{"formula": "LaNb₃O₉", "sg": "P3̄c1", "xc": "DFT (r2SCAN)", "net magnetization [μB/atom]": 0.0}
{"formula": "Cu2NiO4", "sg": "C2/m", "xc": "DFT (r2SCAN)", "remark": "the magnetic order is undecided", "net magnetization [μB/atom]": 0.0}